Simulation summary

Crystal & Case & Method & Remark & Result \\
\hline
bare Rh(111) following oxygen adsorption, 4.0 × 10¹⁴ cm⁻² O added & reaction O(g) → O(surface), periodic surface cell, 0.75 nm² in area & rev-vdW-DF2//r2SCAN+rVV10 & r2SCAN+rVV10 missed its lab check; r2SCAN+rVV10's magnetism here may be an artefact & mean energy change of the reaction on going from zero to this coverage -5.27 eV \\
Ge(110) with top-site H termination (one H per top Ge atom) and 4.4 Br per nm² substituted for H & reaction H(surface) + 1/2 Br2(g) → Br(surface) + 1/2 H2(g), periodic surface cell, 1.36 nm² in area & RPBE//r2SCAN+rVV10 & r2SCAN+rVV10 missed its lab check on metals & mean energy change of the reaction on going from zero to this coverage -0.99 eV \\
fluorinated TiO$_2$ anatase (101) carrying 5.2 atop and 5.2 bridging F per square nanometre, after each of 1.7 O per square nanometre was replaced by 2 F & reaction O(surface) + 2 HF(g) → 2 F(surface) + H2O(g), periodic surface cell, 1.16 nm² in area & HSE06//r2SCAN+rVV10 & not checked against measurements; a rebuilt layer, which a real surface needn't reach & mean energy change of the reaction on going from zero to this coverage -0.63 eV; average reaction energy from 0.9 per nm² to this coverage -1.07 eV \\
initially bare ZrN(100), after adsorbing 14.3 S per nm² & reaction S(g) → S(surface), 0.84 nm² cell & RPBE//r2SCAN+rVV10 & not checked against measurements; a rebuilt layer, which a real surface needn't reach; its electronic state is in doubt; the slab may be too thin & mean energy change of the reaction on going from zero to this coverage -3.56 eV \\